BaCuAs2 (Cmcm) (lattice fixed to that of BaPdAs2) was studied in DFT-PBEsol, where its D(E) averaged from about 0.2 eV below to about 0.2 eV above EF equals 0.332 states/eV per atom.